P on Si's site with added H near the interface of HfO2/SiO2 on Si(001), 3.1 Å into the Si from interface 1, the upper (001) face of Si against SiO2 by DFT (r2SCAN) (remark: one site in one model; shallow levels aren't counted; the passivant doesn't stay bonded at the defect) -> stable defect charge state q from VBM to CBM of Si 0.00 e